Compound  Case  Theory  Result
bare Ru(0001)  full inhibitor layer of aniline (bound by aniline → C6H6N* + ½ H2), 1.57 nm² cell, 1.9 molecules per nm²  r2SCAN+rVV10  average N-Ru distance in the surface bonds 2.14 Å; average C-Ru distance in the surface bonds 2.28 Å; mean q_B of the largest adsorbed fragment of each molecule -0.72 e; change in cell dipole moment relative to the uninhibited surface, positive with the positive end outward 1.18 e Å
La/F co-doped HfO2 (antipolar o-phase, Pbca, 12.5% La on cation sites, 6.25% F on anion sites)  stress-free, one quasi-random Hf28La4O60F4 cell  r2SCAN+rVV10  effective coordination number of F 2.6; average bond length l_av of F 2.225 Å